Task: estimate the HSE06 result for the scandium iridium ruthenium boride ScIrRuB₂ (I-4m2, tetragonal) (remark: without LO-TO splitting).
Answer: maximum zone-center phonon frequency (no LO-TO splitting) 543 cm^-1

Q: What does PBEsol give for IrMgIn₃ intermetallic (Pm-3m, cubic) (remark: without LO-TO splitting)?
A: The maximum zone-center phonon frequency (no LO-TO splitting) is 244 cm^-1.

Task: estimate the PET-OMat-S (machine-learned potential) result for Ga4NAs2Bi (R3m) (remark: without LO-TO splitting).
Answer: maximum zone-center phonon frequency (no LO-TO splitting) 579 cm^-1

Task: estimate the MACE-MPA-0 (machine-learned potential) result for the scandium silicide Sc₈Si (I4/mmm, tetragonal) (remark: without LO-TO splitting).
Answer: maximum zone-center phonon frequency (no LO-TO splitting) 246 cm^-1

Q: What does MACE-MPA-0 (machine-learned potential) give for Mg6S5Se (C2/m) (remark: without LO-TO splitting)?
A: The maximum zone-center phonon frequency (no LO-TO splitting) is 329 cm^-1.

Q: What does SevenNet-l3i5 (machine-learned potential) give for Na₄Au₂I₅Cl (C2/m, monoclinic) (remark: without LO-TO splitting)?
A: The maximum zone-center phonon frequency (no LO-TO splitting) is 170 cm^-1.

Q: What does SevenNet-l3i5 (machine-learned potential) give for Au₃AsO₆ (Cmmm, orthorhombic) (remark: without LO-TO splitting)?
A: The maximum zone-center phonon frequency (no LO-TO splitting) is 579 cm^-1.

Task: estimate the PET-MAD-S 1.6 (machine-learned potential) result for the lithium calcium lutetium fluoride LiCaLuF₆ (P3, trigonal) (remark: without LO-TO splitting).
Answer: maximum zone-center phonon frequency (no LO-TO splitting) 448 cm^-1

Task: estimate the PBEsol result for the yttrium hafnium antimonide YHfSb (P4/nmm, tetragonal) (remark: without LO-TO splitting).
Answer: maximum zone-center phonon frequency (no LO-TO splitting) 183 cm^-1

Q: What does r²SCAN give for SbGaO₂S (P4mm, tetragonal) (remark: without LO-TO splitting)?
A: The maximum zone-center phonon frequency (no LO-TO splitting) is 539 cm^-1.

Q: What does MACE-MPA-0 (machine-learned potential) give for FeNiCo₁₆ intermetallic (C2/m, monoclinic) (remark: without LO-TO splitting)?
A: The maximum zone-center phonon frequency (no LO-TO splitting) is 240 cm^-1.

Q: What does MACE-MPA-0 (machine-learned potential) give for Ba₂Pt₄GeSb₃ (P-4m2, tetragonal) (remark: without LO-TO splitting)?
A: The maximum zone-center phonon frequency (no LO-TO splitting) is 158 cm^-1.

Q: What does SevenNet-l3i5 (machine-learned potential) give for Zn₆Se₄TeS (C222, orthorhombic) (remark: without LO-TO splitting)?
A: The maximum zone-center phonon frequency (no LO-TO splitting) is 267 cm^-1.

Q: What does MACE-MPA-0 (machine-learned potential) give for MnRhNi₆ intermetallic (Fmmm, orthorhombic) (remark: without LO-TO splitting)?
A: The maximum zone-center phonon frequency (no LO-TO splitting) is 251 cm^-1.

Task: estimate the r²SCAN result for rhombohedral UCdO₄ ((0001) plane strained biaxially by +4.5%) (remark: without LO-TO splitting).
Answer: maximum zone-center phonon frequency (no LO-TO splitting) 683 cm^-1

Q: What does GFN1-xTB (tight binding) give for Al₄PAs₃ (Amm2, orthorhombic) (remark: without LO-TO splitting)?
A: The maximum zone-center phonon frequency (no LO-TO splitting) is 392 cm^-1.